formula & space group & system & method & remark & substitutional energy [eV] \\
\hline
matlockite-type bismuth oxyiodide & - & Sn on the Bi site (SnBi), substituted fraction x = 1/8 & PET-OMat-S+D3(BJ) (machine-learned potential) & - & 0.4 \\
ordered AlP$_{0.2}$As$_{0.8}$ & No. 160 & Cd on the Al site (CdAl) (site 1 of 5), substituted fraction x = 1/15 & GGA-PBEsol & - & 1.6 \\
SnSi3 & P-4m2 & Ga substituting for Si (next to 2 Si and 2 Sn), 1 in 24 & GGA-PBEsol & doubtful: it includes the strain energy of another functional's geometry & 0.0 \\
Heusler SnCo$_{2}$V & - & Al on the Sn site ($\mathrm{Al_{Sn}}$), substituted fraction x = 1/8 & r2SCAN meta-GGA & doubtful: it includes the strain energy of another functional's geometry & -1.7 \\
ZnMgSiO$_{4}$ & No. 74 & Al on the Si site (AlSi), substituted fraction x = 1/8 & GGA-PBEsol & - & 0.6 \\
pyrite-type ZnSe2 & Pa-3 & Br substituting for Se, 1 in 16 & GGA-PBEsol & - & 0.2 \\
ZrHfBa$_{2}$O$_{6}$ & No. 123 & N on the O site (NO) (next to 2 Hf), substituted fraction x = 1/18 & GGA-PBEsol & - & 5.5 \\
Zn$_{2}$Ag$_{3}$ & No. 166 & Hg on the Zn site (HgZn), substituted fraction x = 1/14 & PET-MAD-S 1.6 (machine-learned potential) & - & 0.3 \\